Computed values

trigonal HgNaRbF6 (P312) / HSE06 hybrid DFT (remark: doubtful: it includes the strain energy of another functional's geometry) / E_f: -1.65 eV per atom
trigonal WHfN(11-20) surface (P3m1), 4.7 Å thick layer / PET-OMat-S (machine-learned potential) / surface energy γ: 2.15 J m-2
ε-Ti2N (P42/mnm), (101) surface, 5.1 Å film / N12 (remark: doubtful: it includes the strain energy of another functional's geometry) / surface energy γ: 2.64 J m-2
tetragonal Bi2Sr4Sb (I-42d), tin-for-antimony substitution, on 1 of 4 sublattice sites / rev-vdW-DF2 / density of electronic states g(E) within roughly 0.4 eV on either side of the Fermi level: 0.625 states/eV per atom
La4SbSe2S (Imma), (110) surface, 6.1 Å film / DFT-LDA / workfunction: 3.27 eV
In2Al2PAs3 (P3m1), (11-20) surface, 6.2 Å film / HSE06 hybrid DFT / calculated E_g (direct): 1.734 eV
monoclinic Au5Hf(110) surface (C2/m), 14.4 Å thick layer / DFT (PBEsol) / surface energy γ: 1.49 J m-2
monoclinic SnAg2Te3 (Cc), arsenic-for-tellurium substitution (site 3 of 3), on 1 of 18 sublattice sites / rev-vdW-DF2 / calculated energy gap between occupied and unoccupied states: 0.000 eV
orthorhombic TaTi2P (Cmcm) / PBEsol+DMFT / largest long-lived d-shell local moment in the paramagnetic state: 0.121 Bohr magnetons / largest instantaneous d-shell moment m_inst: 1.625 Bohr magnetons / quasiparticle mass enhancement 1/Z: 1.131
Bi2Pd5Sr, (001)-cut slab, ≈12-Å-thick layer, indices in the ordered crystal's lattice basis / HSE06 hybrid DFT / workfunction: 4.39 eV
tetragonal AlPt2Ti(110) surface (P4/mmm), 8.0 Å thick layer / DFT (PBEsol) / workfunction: 4.63 eV
TaWGe2Si2 (P4/mmm), (110) surface, 11.6 Å film / r2SCAN meta-GGA / workfunction: 4.35 eV
cubic V2Nb (Fd-3m), tungsten-for-niobium substitution, on 1 of 8 sublattice sites / MS-B86bl / density of electronic states g(E) within roughly 0.4 eV on either side of the Fermi level: 1.184 states/eV per atom
cubic BiCu6O8 (Fm-3m), neutral bismuth self-interstitial, 30-atom supercell, referenced to the pure elements / SevenNet-0 (machine-learned potential) / ΔE_f: -0.21 eV
CoCu2Al2 (I4mm), Mn substituting for Co, 1 in 5 / r²SCAN+rVV10 (remark: doubtful: it includes the strain energy of another functional's geometry) / substitution energy E_sub: 0.02 eV
tetragonal AuAgCs2Cl2Br4(100) surface (I4/mmm), 15.1 Å thick layer / HSE06 hybrid DFT / electron affinity (EA): 4.95 eV